LAK on r2SCAN geometries gives a Ga atom (bonded to 5 O at 1.86 to 2.18 Å) in a-InGaZnO₄ (cooling rate 270 K/ps) (sample 5, generated by quenching, no defect introduced) (remark: such values missed their lab check; a learned potential made the glass) a ⁷¹Ga quadrupole coupling C_Q (eQV_zz/h) of 25.2 MHz.